Se diffusion along the coincidence-site-lattice interface between Rh(111) and Al-terminated α-Al2O3(0001), matched at 3:1 surface cells, rotated by 30°, Al2O3 strained by -2.2% and -2.2%; RPBE (remark: the same calculation in r2SCAN missed its lab check; an idealized interface; the cell's two interfaces act on each other across the thin layer); excess energy of Se on a substitutional site over the most favorable Se configuration there 0.00 eV; energy of the Se_Rh–v_Rh pair above the most favourable Se configuration there 0.30 eV